Relaxed structures from a DFT study of Ru at the Σ3 (111)[1-10] symmetric tilt grain boundary in bcc W

They can include metastable forms and reference structures, such as a clean host or a free molecule. Learned potentials proposed many of the starting structures, and made any amorphous part.

A slab (RuW119), relaxed in r2SCAN with the first 20 atoms held:
120
Lattice="8.9633 0 0 4.4816 7.7624 0 0 0 39.32" pbc="T T F"
W 2.237 1.299 18.134
W 6.719 1.299 18.134
W 4.478 5.181 18.134
W 8.96 5.181 18.134
W 4.478 2.593 18.867
W 8.96 2.593 18.867
W 6.719 6.474 18.867
W 11.2 6.474 18.867
W 4.478 0.006 20.116
W 8.959 0.006 20.116
W 6.719 3.887 20.116
W 11.2 3.887 20.116
W 4.478 2.593 21.348
W 8.96 2.593 21.348
W 6.719 6.474 21.348
W 11.2 6.474 21.348
W 2.237 1.299 22.105
W 6.719 1.299 22.105
W 4.478 5.181 22.105
W 8.96 5.181 22.105
W 2.269 3.898 6.514
W 6.69 3.897 6.514
W 4.479 7.723 6.514
W 8.961 7.76 6.49
W 2.229 1.299 7.201
W 6.729 1.299 7.201
W 8.96 5.164 7.2
Ru 4.479 5.174 7.324
W 4.479 2.576 7.88
W 8.96 2.587 7.893
W 6.73 6.473 7.879
W 11.19 6.473 7.879
W 4.479 0.001 8.977
W 2.246 3.887 8.988
W 6.712 3.887 8.988
W 4.479 7.755 8.988
W 2.239 1.295 9.841
W 6.718 1.295 9.842
W 8.96 5.178 9.842
W 4.479 5.177 9.896
W 4.479 2.597 10.785
W 8.96 2.591 10.789
W 6.715 6.47 10.785
W 11.206 6.47 10.785
W 4.479 0.004 11.71
W 8.96 0.01 11.715
W 6.723 3.883 11.715
W 11.197 3.883 11.715
W 2.238 1.296 12.634
W 6.719 1.296 12.634
W 4.479 5.178 12.642
W 8.96 5.178 12.634
W 4.478 2.59 13.53
W 8.96 2.591 13.532
W 6.721 6.473 13.53
W 11.2 6.473 13.53
W 4.479 0.003 14.457
W 8.96 0.002 14.458
W 6.719 3.884 14.458
W 11.201 3.884 14.458
W 2.238 1.297 15.364
W 6.719 1.297 15.365
W 4.478 5.179 15.368
W 8.96 5.179 15.364
W 4.478 2.591 16.259
W 8.96 2.592 16.258
W 6.719 6.473 16.259
W 11.201 6.473 16.259
W 4.478 0.005 17.216
W 8.96 0.006 17.217
W 6.72 3.886 17.217
W 11.2 3.886 17.217
W 4.478 0.006 23.009
W 8.96 0.005 23.009
W 6.719 3.887 23.008
W 11.201 3.887 23.008
W 4.479 2.593 23.971
W 8.96 2.593 23.971
W 6.72 6.474 23.971
W 11.201 6.474 23.971
W 2.238 1.299 24.851
W 6.72 1.299 24.851
W 4.479 5.18 24.851
W 8.96 5.18 24.851
W 4.479 0.004 25.766
W 8.961 0.004 25.766
W 6.72 3.885 25.766
W 11.201 3.885 25.766
W 4.479 2.592 26.68
W 8.961 2.592 26.68
W 6.72 6.473 26.68
W 11.202 6.473 26.68
W 2.238 1.299 27.597
W 6.72 1.299 27.597
W 4.479 5.181 27.597
W 8.961 5.181 27.597
W 4.479 0.005 28.521
W 8.961 0.005 28.521
W 6.72 3.887 28.521
W 11.202 3.887 28.521
W 4.479 2.592 29.453
W 8.961 2.592 29.453
W 6.72 6.473 29.453
W 11.202 6.473 29.453
W 2.239 1.297 30.333
W 6.72 1.297 30.333
W 4.479 5.178 30.334
W 8.961 5.178 30.333
W 4.479 0.003 31.382
W 8.961 0.004 31.382
W 6.72 3.885 31.382
W 11.202 3.885 31.382
W 4.479 2.591 32.096
W 8.961 2.591 32.096
W 6.72 6.472 32.096
W 11.202 6.472 32.096
W 2.239 1.297 32.824
W 6.72 1.297 32.824
W 4.479 5.178 32.824
W 8.961 5.178 32.824
